Computed values

## cubic Ba2Sr6PdAu (Fm-3m)
r²SCAN results
bulk modulus B_0: 19 GPa

## monoclinic KCuPaS4 (P21/m)
r²SCAN results
volume: 22.6 A^3/atom